First-principles data

a Si dangling bond (backed by two O and one Si) near the interface of SiO2 on Si(001) (model 2), 0.9 Å into the amorphous SiO2 from interface 1, total charge 0, reaction: Si-H + H′2 → Si-H′ + HH′
functional: r²SCAN+rVV10
remark: one path at one site in one model; the same calculation in HSE06 missed its lab check
IS energy vs. isolated neutral passivated site + H₂(g): -0.01 eV
E(TS) w.r.t. isolated passivated site (q = 0) + gas-phase H₂: 2.22 eV
FS energy vs. lone neutral passivated center and H₂(g): -0.12 eV

O dangling bond (backed by one Si) near the interface of SiO2 on Si0.75Ge0.25(001) strained to Si, 5.3 Å into the amorphous SiO2 from interface 1, total charge 0, reaction: O-H + H′2 → O-H′ + HH′
functional: RPBE
remark: one path at one site in one model; the reactants have a lower arrangement; the same calculation in HSE06 missed its lab check
IS energy vs. isolated neutral passivated site + H₂(g): 0.39 eV

an N dangling bond (backed by three Ga) near the interface of Si3N4 on the polar faces of GaN, 0.8 Å into the GaN from interface 2, the N face, (000-1), of GaN against Si3N4, total charge 0, reaction: N-H + H′2 → N-H′ + HH′
functional: DFT-r2SCAN
remark: one path at one site in one model; not checked against measurements
IS energy vs. isolated neutral passivated site + H₂(g): 0.13 eV
FS energy vs. lone neutral passivated center and H₂(g): 0.13 eV